## ferroelectric Pca2_1 Hf₀.₅Zr₀.₅O₂(001) film sandwiched between W(110) electrodes under short-circuit conditions, 8 cation layers thick, ordered alloy, bcc W strained to match the film, abrupt single-domain model, polarization referenced to cubic fluorite, 1/2 F added per outermost cation at the top interface
TASK on r²SCAN+rVV10 geometries results
remark: not checked against measurements
average electron barrier of the two contacts, poled up minus poled down: 0.17 eV

## amorphous InGaZnO_x (In/Ga/Zn molar ratio 3/1/2), O atom (bonded to 3 In at 2.08 to 2.18 Å), quenched structure 2, no defects
r²SCAN results
remark: such values missed their lab check; a learned potential made the glass
¹⁷O quadrupolar coupling constant C_Q: 5.02 MHz
quadrupole asymmetry parameter η: 0.73